First-principles data

crystal	symmetry	case	theory	surface energy [J/m2]
LiMo2O8Sm	I-4	(110) face	r2SCAN	0.76